DFT (PBEsol) run on Ni replacing W at the (114)[1-10] STGB in C11b WSi2, one solute atom per 0.82 nm² (remark: not checked against measurements) finished: minimum segregation energy over all sites, relative to a substitutional site in bulk WSi2 (negative if bound) = -1.70 eV